formula & space group & system & method & volume [Å^3/atom] \\
\hline
rhombohedral Pb$_{3}$MgSnSe$_{5}$ & R-3m, no. 166 & R-3m ordered phase, 0% dissimilar pairs & r²SCAN & 27 \\
BaSiBr6 & Fm-3m & - & PET-MAD-S 1.6 (machine-learned potential) & 43 \\